| crystal | space group | system | method | remark | isotropic hyperfine parameter a for zirconium-91 [MHz] |
|---|---|---|---|---|---|
| HfZrO4 | Pc | Mn on Hf's site, polar orthorhombic phase, Hf and Zr in alternate (001) planes, charge 0, spin 3/2, about C1 symmetry, nucleus: Zr with 7 O at 2.03 to 2.31 Å, 3.38 Å from the atom with the most spin | PBEsol on HSE06 geometries | hardly checked against measurements for such a metal; the isotropic part is numerically unsure by about 3 MHz; the isotropic part lacks core polarization | -3.71 |
| monoclinic ZrO2 | - | silicon-for-zirconium substitution next to a gallium-for-zirconium substitution, charge 0, spin 1/2, about C1 symmetry, nucleus: Zr with 7 O at 2.04 to 2.36 Å, 2.16 Å from the atom with the most spin | HSE06 | a lower, rearranged state exists; the isotropic part is numerically unsure by about 3 MHz; the isotropic part lacks core polarization | 8.22 |
| wurtzite AlN | P63mc | Zr on Al's site, charge -1, spin 1, about C3v symmetry, nucleus: Zr with 5 N at 2.14 to 2.66 Å, part of the defect and with the most spin | PBEsol on HSE06 geometries | hardly checked against measurements for such a metal; much of the isotropic part may be the PAW potential's error; the isotropic part is numerically unsure by about 3 MHz; the orbital term is left out, and may be large; the isotropic part lacks core polarization | 56.1 |
| HfO2 | Pca21, #29 | zirconium-for-hafnium substitution next to a nitrogen-for-oxygen substitution, charge 0, spin 1/2, on the O site with 3 Hf at a mean 2.10 Å, about C1 symmetry, nucleus: Zr with 6 O at 2.04 to 2.24 Å and 1 N at 2.19 Å, part of the defect, 2.19 Å from the atom with the most spin | r2SCAN on HSE06 geometries | the isotropic part is numerically unsure by about 3 MHz; the electron may be partly the host's own; the isotropic part lacks core polarization; in a test radical the isotropic part was over 25% off the all-electron value | 10.2 |
| cubic Y2O3 | Ia-3, #206 | zirconium-for-yttrium substitution next to a silicon-for-yttrium substitution, charge +1, spin 1/2, on the Y site with 6 O at a mean 2.28 Å and the Y site with 6 O at a mean 2.28 Å, about C1 symmetry, nucleus: Zr with 6 O at 2.05 to 2.76 Å, part of the defect and with the most spin | DD-PBE0 on HSE06 geometries | hardly checked against measurements for such a metal; this charge is never the stable one; much of the isotropic part may be the PAW potential's error; the isotropic part is numerically unsure by about 3 MHz; the orbital term is left out, and may be large; the isotropic part lacks core polarization | -129 |
| C | Fd-3m, #227 | zirconium substitutional, charge +1, spin 1/2, about Cs symmetry, nucleus: Zr with 12 C at 1.90 to 2.65 Å, part of the defect, 1.9 Å from the atom with the most spin | DD-PBE0 on HSE06 geometries | the isotropic part is numerically unsure by about 3 MHz; the isotropic part lacks core polarization | 33.8 |
| corundum (Al2O3) | - | zirconium-for-aluminum substitution next to a calcium-for-aluminum substitution, charge -1, spin 1/2, about C3 symmetry, nucleus: Zr with 6 O at 2.07 to 2.14 Å, part of the defect and with the most spin | PBEsol on HSE06 geometries | hardly checked against measurements for such a metal; much of the isotropic part may be the PAW potential's error; the isotropic part is numerically unsure by about 3 MHz; the orbital term is left out, and may be large; the isotropic part lacks core polarization | 37.2 |
| hexagonal La2O3 | P-3m1 | Zr on La's site next to a vacancy of O, charge 0, spin 1/2, on the O site with 4 La at a mean 2.39 Å, about Cs symmetry, nucleus: Zr with 4 O at 2.06 to 2.24 Å, part of the defect and with the most spin | DD-PBE0 on HSE06 geometries | hardly checked against measurements for such a metal; this charge is never the stable one; the isotropic part is numerically unsure by about 3 MHz; the isotropic part lacks core polarization | 64.4 |
| ZrSiO4 | I41/amd | Al on Si's site next to P on Si's site, charge +1, spin 1/2, about Cs symmetry, nucleus: Zr with 8 O at 2.12 to 2.34 Å, 2.34 Å from the atom with the most spin | DD-PBE0 on HSE06 geometries | the isotropic part is numerically unsure by about 3 MHz; the isotropic part lacks core polarization | 6.52 |